Calculated properties

At the HSE06 ΔSCF on r2SCAN geometries level, phosphorus on the oxygen site (P_{O}) in ZnGaInO4 (P2/m, monoclinic) (Ga and Zn ordered in rows, charge +1, on the O site with 2 Ga at 1.90 Å and 2 Zn at 1.99 to 2.34 Å, atom: O with 1 P at 1.71 Å and 1 In at 2.13 Å, 1.7 Å from the defect) (remark: such values missed their lab check) shows an O 1s BE shift referenced to the same crystallographic site in the pristine host of 1.30 eV and an O 1s BE shift referenced to the mean over O sites in the pristine host of 1.06 eV.
At the optB88-vdW//r2SCAN+rVV10 level, butanethiol adsorbed on α-cristobalite SiO2(101) with a surface NH2 density of 4.9 nm⁻² (simulation cell cross-section 1.63 nm²) (remark: not checked against measurements; the slab has a lower form; the surface is metastable, as it has a lower form) shows a non-dissociative adsorption energy (negative if bound) of -0.80 eV.
At the rev-vdW-DF2 level, MgCp2 adsorbed on bare Ir(111) (coverage 0.98 per nm², intact) (remark: partly dissociated, with a bond stretched by over 18%) shows a minimum Mg-Ir distance between adsorbate Mg and surface Ir of 2.72 angstrom.
According to transition-state theory on HSE06-D3(BJ)//r2SCAN+rVV10, the reaction AsH3(g) → AsH2* + H* (dissociative adsorption) at the two atoms of one dimer (bare Si and bare Si) on clean strained-Si (001) surface (2×1, +3.0% in-plane strain) (periodic surface cell, 2.51 nm²) (remark: r2SCAN+rVV10 missed its lab check on barriers) has a log10 k_ads→TS (k in s⁻¹) at 400 °C of 8.8, a log10 k_ads→TS (k in s⁻¹) at 600 °C of 9.7, a log10 k_ads→TS (k in s⁻¹) at 800 °C of 10.3 and a log10 k_ads→TS (k in s⁻¹) at 1000 °C of 10.7.
According to optB88-vdW//rev-vdW-DF2, CH2CHCCH(ads) on Ru(10-11) (remark: the same calculation in rev-vdW-DF2 missed its lab check on binding energies) has a harmonic ΔG_ads at 200 °C, 10 Pa of -2.57 eV, a harmonic ΔG_ads at 300 °C, 10 Pa of -2.27 eV and a harmonic ΔG_ads at 400 °C, 10 Pa of -1.97 eV.
According to transition-state theory on r2SCAN+rVV10, the reaction N-H* + Si2Cl6 → N-Si(SiCl3)Cl2* + HCl on amorphous Si3N4 with 4.3 NH2 and 4.3 NH per nm² (1.16 nm² cell, gas at 10 Pa) (remark: not checked against measurements; its edge-sharing tetrahedra may be unusually reactive; one patch of a glass that a learned potential made; the adsorbed by-product has given its proton to another atom; the slab has a lower form) has a −kB d ln k_des/d(1/T) of the gaseous product at 250 °C of 0.73 eV, a base-10 logarithm of the Arrhenius A factor for release of the gaseous product from the surface, in s⁻¹, at 250 °C of 16.5 and a log10(k_des/s⁻¹) of the gaseous product at 250 °C of 9.5.